Computed values

With r2SCAN+U, we obtain for rhombohedral UCsF6 (#148) a number of electrons in occupied 5p states per Cs atom of 6.0, a centre of gravity of the occupied Cs 5p states with respect to the top of the valence band of -5.75 eV, a number of electrons in occupied 6d states per U atom of 1.3, a centre of gravity of the occupied U 6d states with respect to the top of the valence band of -4.35 eV, a number of electrons in occupied 5f states per U atom of 2.4 and a centre of gravity of the occupied U 5f states with respect to the top of the valence band of -1.99 eV.